First-principles data

PBEsol predicts that CsLiZnO₂ in No. 156 has a hole effective mass (harmonic mean over directions) of 1.856 m₀, a G_Hill of 39.82 GPa, a Young's modulus (Voigt–Reuss–Hill average) of 100.5 GPa, a c11 of 129.6 GPa and a c12 of 43.91 GPa. HSE06 gives Sc₃GaN in No. 221 a density of states within about 0.2 eV of the Fermi energy of 0.360 states/eV per atom. HISS predicts that Pt₂P₃N in No. 4 has a computed band gap E_g of 1.20 eV. MACE-MPA-0 (machine-learned potential) predicts that Na₂TiCrTe₄ in No. 10 has a formation energy of -0.66 eV per atom.